Calculated properties

| crystal | symmetry | case | functional | remark | result | experiment |
|---|---|---|---|---|---|---|
| FeCo3Pt | P2_1/m | - | r²SCAN | - | V_zz(Pt) -3.91 ×10²¹ V/m²; (V_xx − V_yy)/V_zz at the Pt site 0.42 | - |
| Rh2IrAl | I4/mmm | 193Ir Mössbauer spectroscopy | r²SCAN | - | ΔE_Q(Ir) -0.33 mm/s; V_zz(Ir) -2.16 ×10²¹ V/m²; (V_xx − V_yy)/V_zz at the Ir site 0.00 | - |
| LaPt2Ga2 | I4/mmm | - | r²SCAN | - | V_zz(Pt) -4.14 ×10²¹ V/m²; (V_xx − V_yy)/V_zz at the Pt site 0.00 | - |
| ZnTi2O2(PO4)2 | Fdd2 | - | r²SCAN | - | root-mean-square displacement of zinc atoms along a at 298 K 0.110 Å; r.m.s. amplitude of vibration of zinc parallel to the b axis at 298 K 0.106 Å; rms displacement of Zn along c at 298 K 0.107 Å; root-mean-square displacement of titanium atoms along a at 298 K 0.070 Å; r.m.s. amplitude of vibration of titanium parallel to the b axis at 298 K 0.080 Å; rms displacement of Ti along c at 298 K 0.070 Å | - |
| LaAgAu2 | Pmmn | - | r²SCAN | - | V_zz(Au) 12.6 ×10²¹ V/m²; (V_xx − V_yy)/V_zz at the Au site 0.76; size of the Au NMR quadrupolar coupling C_Q 166 MHz; maximum gold nuclear quadrupole resonance (NQR) frequency 90.8 MHz | - |
| Ba8Pd2PtAu | P2/m | 197Au Mössbauer spectrum | r²SCAN | - | ΔE_Q(Au) 1.11 mm/s; V_zz(Au) 10.3 ×10²¹ V/m²; (V_xx − V_yy)/V_zz at the Au site 0.31 | - |
| RbPbIO6 | P6_322 | - | r²SCAN | - | rms displacement of Rb along c at 298 K 0.116 Å; rms vibrational amplitude of rubidium in a direction perpendicular to c at 298 K 0.148 Å; rms displacement of Pb along c at 298 K 0.131 Å; rms vibrational amplitude of lead in a direction perpendicular to c at 298 K 0.083 Å; rms displacement of I along c at 298 K 0.114 Å; rms vibrational amplitude of iodine in a direction perpendicular to c at 298 K 0.081 Å | - |
| InAl3Te4 | P63mc | electrons | HSE06 + spin-orbit coupling | - | maximum power factor per unit relaxation time (PF/τ) at 300 K 15 ×10¹⁰ W/(m K² s); maximum power factor per unit relaxation time (PF/τ) at 600 K 45 ×10¹⁰ W/(m K² s); maximum power factor per unit relaxation time (PF/τ) at 900 K 73 ×10¹⁰ W/(m K² s) | - |
| FeIr | Pnma | - | r²SCAN | - | V_zz(Ir) -4.86 ×10²¹ V/m²; (V_xx − V_yy)/V_zz at the Ir site 0.67; size of the Ir NMR quadrupolar coupling C_Q 96.0 MHz; maximum iridium nuclear quadrupole resonance (NQR) frequency 51.4 MHz | - |
| Ba4RhP | C2/m | - | r2SCAN+rVV10 | - | theoretical band gap E_g 0.00 eV | - |
| LaScSb | I4/mmm | - | r2SCAN+rVV10 | - | formation enthalpy with spin-orbit coupling -1.048 eV per atom; density of states at the Fermi level with spin-orbit coupling 0.71 per eV per atom | - |
| Pd3AuAl4 | R3 | - | r²SCAN | - | size of the Au NMR quadrupolar coupling C_Q 27.9 MHz; maximum gold nuclear quadrupole resonance (NQR) frequency 14.0 MHz | - |
| Ce2VCdAs2O2 | P-4m2 | - | r²SCAN | - | Ce 5d PDOS at E_F (states/eV/Ce atom) 0.084; Ce 4f PDOS at E_F (states/eV/Ce atom) 1.08; V 3d PDOS at E_F (states/eV/V atom) 0.91; Cd 4d PDOS at E_F (states/eV/Cd atom) 0.007; As 4s PDOS at E_F (states/eV/As atom) 0.005; As 4p PDOS at E_F (states/eV/As atom) 0.15 | - |
| CuOsF7 | Imma | 189Os Mössbauer spectroscopy | r²SCAN | - | electric quadrupole interaction parameter eQV_zz for osmium -15.91 mm/s; V_zz(Os) -22.3 ×10²¹ V/m²; (V_xx − V_yy)/V_zz at the Os site 0.23 | - |
| Sr7Ca2 | P-31m | - | r²SCAN | - | ρλ along the worst axis 168 ×10⁻¹⁶ Ω m²; spin polarization of the current -65 % | - |
| K2RaIrO4 | I-4m2 | 193Ir Mössbauer spectrum | r²SCAN | - | ΔE_Q(Ir) 8.60 mm/s; V_zz(Ir) 55.8 ×10²¹ V/m²; (V_xx − V_yy)/V_zz at the Ir site 0.00 | - |
| Sr2GeSe4 | Ama2 | - | r2SCAN+rVV10 | - | phonon free energy F_ph(200 K) -7 meV atom⁻¹ | - |
| C26H30Co2N16O6 | P-1 | - | r2SCAN+rVV10 shifted to the HSE06 gap | - | threshold energy for direct absorption of 10 per micrometer 3.97 eV | - |
| GdScBr6 | C2 | - | r2SCAN+rVV10 | - | root-mean-square displacement of bromine atoms along a at 298 K 0.166 Å; r.m.s. amplitude of vibration of bromine parallel to the b axis at 298 K 0.165 Å; rms displacement of Br along c at 298 K 0.160 Å | - |
| MgCrF6 | R-3 | - | GW (G0W0@r2SCAN) | - | theoretical min. direct gap 3.22 eV; theoretical band gap including spin-orbit coupling 3.10 eV | - |
| YZrRuIr | P4mm | - | r²SCAN | - | size of the Ir NMR quadrupolar coupling C_Q 186 MHz; maximum iridium nuclear quadrupole resonance (NQR) frequency 93.0 MHz | - |
| Cs3K2OsO6 | C2/m | - | r²SCAN | - | magnetic ordering (Curie) temperature 35 K; magnetic transition temperature (MFA) 46 K; Θ_CW 46 K; energy width of the spin-wave spectrum 37 meV; spin wave stiffness parameter D_sw 165 meV Å²; micromagnetic exchange stiffness 0.28 pJ/m | - |
| laurite (RuS2) | - | at the r2SCAN geometry | G0W0@r2SCAN | - | theoretical band gap E_g 1.21 eV | band gap 1.4 eV |
| Co4Ni | I4/m | - | r2SCAN + spin-orbit coupling | - | magnetocrystalline anisotropy K -0.80 MJ/m³; anisotropy energy E_ani -0.054 meV per magnetic atom | Co0.8Ni0.2 (alloy, hcp, P63/mmc): magnetic anisotropy constant 0.17 MJ/m³ (single crystal, K1 (Ku1), minor fcc phase present, torque magnetometry) |
| TiPtCuAu | I-4m2 | - | r²SCAN | - | V_zz(Pt) -11.3 ×10²¹ V/m²; (V_xx − V_yy)/V_zz at the Pt site 0.00 | - |
| CdBeSe2 | Cm | - | r²SCAN | - | root-mean-square displacement of cadmium atoms along a at 298 K 0.126 Å; r.m.s. amplitude of vibration of cadmium parallel to the b axis at 298 K 0.127 Å; rms displacement of Cd along c at 298 K 0.113 Å; root-mean-square displacement of beryllium atoms along a at 298 K 0.104 Å; r.m.s. amplitude of vibration of beryllium parallel to the b axis at 298 K 0.112 Å; rms displacement of Be along c at 298 K 0.107 Å | - |
| BaSr2CaPt | P4/mmm | - | r²SCAN | - | V_zz(Pt) 6.08 ×10²¹ V/m²; (V_xx − V_yy)/V_zz at the Pt site 0.00 | - |
| CaSnO3 | R-3 | Cl on O's site, in the growth that favours it most | r2SCAN with HSE06 band edges | further charges may be stable | defect formation energy at mid-gap 1.18 eV | - |
| CsAu2SbSe4 | I222 | 197Au Mössbauer spectroscopy | r2SCAN+rVV10 | - | ΔE_Q(Au) -4.69 mm/s; V_zz(Au) -43.8 ×10²¹ V/m²; (V_xx − V_yy)/V_zz at the Au site 0.25 | - |
| CaPtIn6 | P4/mmm | - | r²SCAN | - | V_zz(Pt) -1.79 ×10²¹ V/m²; (V_xx − V_yy)/V_zz at the Pt site 0.00 | - |
| Ti3Fe2Rh | P4/mmm | - | r2SCAN + spin-orbit coupling | - | orbital moment per Fe atom (M ∥ c) 0.026 μ_B; Fe orbital moment for magnetization along the a axis 0.025 μ_B; Rh orbital moment for magnetization along the a axis 0.013 μ_B | - |
| Ca5NbN4F2 | Amm2 | - | r²SCAN | - | m*_h,∥c 0.96 m_e; effective hole mass parallel to b 2.1 m_e; m*_h,a 4.1 m_e | - |